the reaction CH3CH2CH* → CH3CH2C* + H* on Rh(111) was studied in optB88-vdW//rev-vdW-DF2 (remark: the same calculation in rev-vdW-DF2 missed its lab check), where its barrier height from the adsorbed reactant to the transition state equals 0.04 eV.
RuO(OH)(ads) → RuO(ads) + OH(ads) on Ru(10-15) was studied in r2SCAN+rVV10//rev-vdW-DF2 (remark: the same calculation in rev-vdW-DF2 missed its lab check; the barrier may be too low, as DFT didn't follow the whole path), where its barrier height from the adsorbed reactant to the transition state equals 0.30 eV.
Within RPBE//rev-vdW-DF2, the reaction MoF6* → MoF5* + F* on Mo(111) (remark: the saddle is mainly another motion than the bond's breaking) is found to have a barrier height from the adsorbed reactant to the transition state of 0.35 eV and an E_a,app (from the gas-phase reactant) of -2.26 eV.
SiCl3CH3(a) → SiCl2CH3(a) + Cl(a) on the Si-terminated (111) face of TiSi2, Strukturbericht C54 was studied in optB88-vdW//rev-vdW-DF2 (remark: the same calculation in rev-vdW-DF2 missed its lab check), where its barrier height from the adsorbed reactant to the transition state equals 0.78 eV and its E_a,app (from the gas-phase reactant) equals 0.27 eV.
Within rev-vdW-DF2, the reaction C2H4* → 2 CH2* on Si-terminated hexagonal MoSi2(10-11) (remark: this method missed its lab check; a much lower path may exist) is found to have a barrier height from the adsorbed reactant to the transition state of 1.51 eV and an E_a,app (from the gas-phase reactant) of 0.06 eV.
Within rev-vdW-DF2, the reaction Ti(CH3)2(Cp)* → Ti(CH3)2* + (Cp)* on Al-terminated Al3Ti(110) (remark: this method missed its lab check; only an estimate, as no saddle converged) is found to have a barrier height from the adsorbed reactant to the transition state of 1.19 eV.
Within rev-vdW-DF2, CH3NC(CH3)(O)O(ads) → CH3C(O)O(ads) + CH3N(ads) on Cu(111) (remark: this method missed its lab check) is found to have a barrier height from the adsorbed reactant to the transition state of 0.41 eV.
Within optB88-vdW//rev-vdW-DF2, the reaction Ir(MeCp)(cod)* → Ir(cyclo[C(CH2)CHCHCHCH])(cod)* + H* on Ir(211) (cod: 1,5-cyclooctadiene) (remark: the same calculation in rev-vdW-DF2 missed its lab check) is found to have a barrier height from the adsorbed reactant to the transition state of 0.66 eV and an E_a,app (from the gas-phase reactant) of -3.58 eV.
Mo(NH)Cl2* → Mo(HCl)NCl* on the Mo/N-terminated β-Mo2N(001) surface was studied in RPBE//rev-vdW-DF2 (remark: only an estimate, as no saddle converged), where its barrier height from the adsorbed reactant to the transition state equals 1.88 eV.
transfer of one I atom from adsorbed cyclo[CH(SiI2)CHCHCHCH] to the surface, giving cyclo[CH(SiI)CHCHCHCH]*, on the silicon-terminated (111) facet of CoSi2 was studied in RPBE//rev-vdW-DF2 (remark: the saddle has no imaginary mode on a rigid slab; the top lies below the separated reactants or products), where its barrier height from the adsorbed reactant to the transition state equals -0.04 eV.
the ligand-loss step Al(N(CH3)2)3Cl(ad) → Al(N(CH3)2)2Cl(ad) + N(CH3)2(ad) on the Al/Ni-terminated NiAl(110) slab was studied in r2SCAN+rVV10//rev-vdW-DF2 (remark: the same calculation in rev-vdW-DF2 missed its lab check), where its barrier height from the adsorbed reactant to the transition state equals 0.16 eV.